Calculations on ZrO<sub>2</sub>:Zn (Pca2₁, 6.25% cation-site substitution, 3.12% of O sites vacant for charge balance) (zero external stress, single Zr<sub>30</sub>Zn<sub>2</sub>O<sub>62</sub> SQS cell, concerted ferroelectric switching via tetragonal geometry) with HSE06 on r²SCAN+rVV10 geometries yield a calculated electronic band gap (at the transition state) of 5.20 eV.
Calculations on Ta(NtBu)(NEt2)3 adsorbed on a free sheet of graphene (molecular adsorption, coverage 0.68 nm⁻²) with r²SCAN+rVV10 yield an adsorbate net charge from Bader analysis of 0.00 e and a ΔΦ<sub>ads</sub> of -0.09 eV.
With DFT (r2SCAN), we obtain for an In atom (bonded to 5 O; to 6 O without the defect; 2.46 Å from the defect) at interstitial H (charge +1; as a hydroxyl; nearest metals Zn at 2.4 Å, In at 2.5 Å, Zn at 2.8 Å, Zn at 2.9 Å and Ga at 3.2 Å) in low-density amorphous structure of InGaZnO<sub>4</sub> at 4.75 grams per cubic centimetre (remark: such values missed their lab check, which had only other elements; a learned potential made the glass; includes a lasting rearrangement of the glass) a nuclear quadrupole interaction constant C_Q(¹¹⁵In) of 157 MHz and an electric field gradient asymmetry parameter of 0.26.
Calculations on a free-standing 4.95 nm thick (111) film of Al3Sc in Pm-3m (21 atomic layers) with DFT (r2SCAN) yield a relaxed d_1,2 (top layer = 1) of 2.422 angstrom, a relaxed d_2,3 (top layer = 1) of 2.383 angstrom and a relaxed d_3,4 (top layer = 1) of 2.360 angstrom.